DFT results

Task: estimate the DFT (PBEsol) result for a neutral vacancy on the Zn sublattice (V_Zn) (site 1 of 3) in Ca6Zn5Ga (Cmmm, orthorhombic) (periodic cell with 36 atoms).
Answer: density of states within about 0.4 eV of the Fermi level 0.644 states/eV per atom

Q: What does HISS give for a neutral vacancy on the Ag sublattice (V_Ag) in Ba2AgB2O6 (C2/m, monoclinic) (periodic cell with 66 atoms)?
A: The density of states within about 0.4 eV of the Fermi level is 0.090 states/eV per atom.

Task: estimate the vdW-DF3-opt1 result for Re incorporated on the W sublattice (Re_W) (site 2 of 2) in TaW3Mo4 (Pmmm, orthorhombic) (substitution level 1/12).
Answer: density of states within about 0.4 eV of the Fermi level 0.503 states/eV per atom

Q: What does HSE06 hybrid DFT give for N incorporated on the O sublattice (N_O) (6-fold site) in Ca10Bi4O3 (I4/mmm, tetragonal) (substitution level 1/6) (remark: doubtful)?
A: The density of states within about 0.4 eV of the Fermi level is 0.275 states/eV per atom.

Q: What does DFT (PBEsol) give for Sr substituting for La (3-fold site) in La5Pt2Sn (Fmmm) (1 in 20)?
A: The density of states within about 0.4 eV of the Fermi level is 1.052 states/eV per atom.

Task: estimate the HSE06 hybrid DFT result for Nb2W3Si3C8 (P3m1, trigonal).
Answer: density of states within about 0.4 eV of the Fermi level 0.317 states/eV per atom

Task: estimate the r²SCAN+rVV10 result for a neutral vacancy on the Zn sublattice (V_Zn) (site 3 of 3) in Sr4Zn3Si (Pmm2, orthorhombic) (periodic cell with 32 atoms).
Answer: density of states within about 0.4 eV of the Fermi level 0.701 states/eV per atom

Task: estimate the DFT (PBEsol) result for Ag substituting for Mn in B2 MnPd (Pm-3m) (12.5% Ag) (remark: not the ground state).
Answer: density of states within about 0.4 eV of the Fermi level 0.522 states/eV per atom, spin polarisation near the Fermi level -28.88 %, net spin moment of the cell 30.86 μB and largest spin moment on one atom 4.020 μB

In experiments on MnAlGe (P4/nmm), the ordered moment is 1.7 μB (Cu2Sb type, for Mn, M(I) site).
Q: What does LDA+SOC give for Cu2Sb-type MnAlGe?
A: The density of states within about 0.4 eV of the Fermi level is 0.597 states/eV per atom and the largest spin moment on one atom is 2.002 μB.

Task: estimate the DFT (PBEsol) result for a neutral vacancy on the Zr sublattice (V_Zr) in Zr2IrCo (R-3m, rhombohedral) (periodic cell with 32 atoms).
Answer: density of states within about 0.4 eV of the Fermi level 0.770 states/eV per atom, spin polarisation near the Fermi level -0.17 %, net spin moment of the cell 0.317 μB and largest spin moment on one atom 1.034 μB

Q: What does HSE06 hybrid DFT give for Ag9Ga2Sn (P4/mmm, tetragonal) (remark: doubtful)?
A: The density of states within about 0.4 eV of the Fermi level is 0.272 states/eV per atom.

Q: What does WC give for Sc incorporated on the Ta sublattice (Sc_Ta) in Ta2W3Mo2 (C2/m, monoclinic) (x_Sc = 12.5%)?
A: The density of states within about 0.4 eV of the Fermi level is 0.512 states/eV per atom.

Task: estimate the DFT (PBEsol) result for Cu incorporated on the Mn sublattice (Cu_Mn) (next to 3 Mn, 12 Ni and 1 Sc) in ScMn3Ni8 (P3m1, trigonal) (substitution level 1/9).
Answer: density of states within about 0.4 eV of the Fermi level 0.940 states/eV per atom, spin polarisation near the Fermi level -31.51 %, net spin moment of the cell 39 μB and largest spin moment on one atom 3.657 μB

Task: estimate the DFT (PBEsol) result for Zn substituting for Mg in MgCuSnS4 (Imma) (1 in 4).
Answer: density of states within about 0.4 eV of the Fermi level 0.605 states/eV per atom

Task: estimate the DFT (PBEsol) result for Cd incorporated on the Ga sublattice (Cd_Ga) (12-fold site) in YGa3 (R-3m, rhombohedral) (substitution level 1/36).
Answer: density of states within about 0.4 eV of the Fermi level 0.316 states/eV per atom

Task: estimate the HSE12 result for A15 Mo3Sn (Pm-3n).
Answer: density of states within about 0.4 eV of the Fermi level 0.420 states/eV per atom

Task: estimate the SG4 result for LaOs2B2 (Fddd, orthorhombic).
Answer: density of states within about 0.4 eV of the Fermi level 0.460 states/eV per atom

Task: estimate the N12 result for Fe5Co (P-3m1, trigonal).
Answer: density of states within about 0.4 eV of the Fermi level 1.570 states/eV per atom

Task: estimate the DFT (PBEsol) result for SrHf3As4 (P63/mmc, hexagonal).
Answer: density of states within about 0.4 eV of the Fermi level 0.350 states/eV per atom

Q: What does DFT-LDA give for Pd incorporated on the Al sublattice (Pd_Al) (site 1 of 2) in D022 VAl3 (I4/mmm, tetragonal) (substitution level 1/27)?
A: The density of states within about 0.4 eV of the Fermi level is 0.466 states/eV per atom.

Task: estimate the BEEF-vdW result for Ba2Sr2Pd (P4/mmm, tetragonal).
Answer: density of states within about 0.4 eV of the Fermi level 0.855 states/eV per atom

Task: estimate the r²SCAN+D3(BJ)-ATM result for Cu7In (Fm-3m).
Answer: density of states within about 0.4 eV of the Fermi level 0.255 states/eV per atom

Task: estimate the DFT (PBEsol) result for Ru incorporated on the Co sublattice (Ru_Co) in CoPtNi2Al2 (P4mm, tetragonal) (substitution level 1/4).
Answer: density of states within about 0.4 eV of the Fermi level 0.839 states/eV per atom, spin polarisation near the Fermi level -20.74 %, net spin moment of the cell 4.455 μB and largest spin moment on one atom 1.183 μB

Task: estimate the r²SCAN+SOC result for a neutral vacancy on the Ir sublattice (V_Ir) (site 3 of 5) in ScHf3Ir12 (P4/mmm, tetragonal) (periodic cell with 32 atoms).
Answer: density of states within about 0.4 eV of the Fermi level 0.801 states/eV per atom